Within r2SCAN+SOC, Au incorporated on the Ta sublattice (site 1 of 3) in Ta₅Si₃ [Fmmm] (1-in-20 replacement) is found to have a density of states within about 0.4 eV of the Fermi level of 0.366 states/eV per atom.